Calculated properties

Q: What does DFT-PBEsol give for Cd2PCl in P3m1?
A: The volume is 27.3 Å³/atom.

Q: What does DFT-PBEsol give for Ti4AlSiC2 in Pm (at 20 GPa)?
A: The volume is 11.8 Å³/atom.

Task: estimate the DFT-r2SCAN result for Be3 Cd3 S5 Se1 in P3m1 (under uniaxial strain of +2% in the [0001] direction).
Answer: mean transverse strain -0.602 %

Q: What does MACE-MPA-0 (machine-learned potential) give for kagome LuMn6Sn6 ((0001)-plane biaxial strain: -1%)?
A: The volume is 17.9 Å³/atom.

Task: estimate the PET-OMat-S (machine-learned potential) result for Ga1 In3 in Cmmm (external pressure of 2 GPa) (remark: doubtful: it relaxed to a cell whose proportions differ from the given one's by over 8%).
Answer: lowest optical phonon at the zone centre (negative if imaginary) 32.12 cm⁻¹

Task: estimate the DFT-PBE result for N2 Ta1 V1 in P4/mmm (external pressure of 5 GPa).
Answer: volume 9.8 Å³/atom

Task: estimate the DFT (LDA) result for Al2SeS in P-6m2 (remark: doubtful: it includes the strain energy of another functional's geometry).
Answer: formation energy -0.81 eV/atom

Task: estimate the PET-OMAD-S (machine-learned potential) result for Ni3Sn2Sb2 in C2/m.
Answer: volume 17.8 Å³/atom

Task: estimate the TPSS result for Al1 O3 Sc1 in C2/c (external pressure of 4 GPa).
Answer: mean electron effective mass 2.17 m_e

Task: estimate the SCAN result for Al1 Hg1 In1 in F-43m.
Answer: volume 23.0 Å³/atom

Task: estimate the DFT-PBEsol result for a two-dimensional crystal of Ga1 In1 S2 (+0.5% in-plane biaxial strain).
Answer: mean distance to the nearest neighbour 2.438 Å, height between the outermost atoms 4.906 Å, shortest distance from Ga to its first shell of neighbours 2.387 Å and longest distance from Ga to its first shell of neighbours 2.607 Å

Task: estimate the DFT-PBEsol result for Al1 As1 In1 P1 in Pmm2 ((001)-plane biaxial strain: +2.4%).
Answer: calculated smallest direct gap 0.720 eV